First-principles data

crystal & space group & case & theory & remark & result \\
\hline
NiPdSi2 & Pmn2_1 & (010)-plane biaxial strain: +2% & DFT-PBE & - & cell volume per atom 14.1 A^3/atom \\
CsCl-type PdLi & Pm-3m & - & DFT-PBEsol & without LO-TO splitting & ω_max(Γ) 397 1/cm \\